{"formula": "Au2HfAl", "sg": "Fm-3m", "case": "compare: mixture", "xc": "BEEF-vdW against the same mixture", "energy in BEEF-vdW above the mixture of its competing phases [meV per atom]": 14}